Computed values

compound  space group  case  theory  theoretical energy band gap [eV]
B2Al3N4P  I-4m2  -  rMS-RPBEl  1.38
AlAsSiS  P3m1  -0.5% (0001) biaxial strain  LAK  1.80